Mo₂TiSi₃ (Amm2) (+0.75% strain applied along the [010] axis) was studied in MS-PBEl, where its average volume per atom equals 14 A^3/atom.